DFT results

| crystal | symmetry | system | theory | remark | result |
|---|---|---|---|---|---|
| NbPt₃ | Pmmn | crystal structure from r2SCAN, cell edges a, c, b in order of increasing length | r2SCAN + spin-orbit coupling | - | ρ₀λ product along a (constant mean free path approximation) 14.7 ×10⁻¹⁶ Ω m²; ρ₀λ product along b (constant mean free path approximation) 13.1 ×10⁻¹⁶ Ω m²; (ρ₀λ)_c, constant mean free path 29.7 ×10⁻¹⁶ Ω m²; ρ0λ from the directionally averaged conductivity in the constant-mean-free-path approximation 16.9 ×10⁻¹⁶ Ω m² |
| L12 NbZn₃ | - | r2SCAN-relaxed structure | GGA-PBEsol | - | ρ₀λ product (constant mean free path approximation) 14.8 ×10⁻¹⁶ Ω m² |
| KHgAs | P6₃/mmc | r2SCAN-relaxed structure | r²SCAN | without dispersion, so weakly bound layers or chains may lie too far apart; its Fermi surface is small, so slight doping could change this greatly; it has a gap, or nearly one, in some functional, so may be no metal | ρ₀λ product along a (constant mean free path approximation) 311 ×10⁻¹⁶ Ω m²; (ρ₀λ)_c, constant mean free path 5500 ×10⁻¹⁶ Ω m²; ρ0λ from the directionally averaged conductivity in the constant-mean-free-path approximation 454 ×10⁻¹⁶ Ω m² |
| ZrRhSn | P-62m | r2SCAN structure | r²SCAN | - | ρ₀λ product along a (constant mean free path approximation) 235 ×10⁻¹⁶ Ω m²; (ρ₀λ)_c, constant mean free path 12.9 ×10⁻¹⁶ Ω m²; ρ0λ from the directionally averaged conductivity in the constant-mean-free-path approximation 34.9 ×10⁻¹⁶ Ω m² |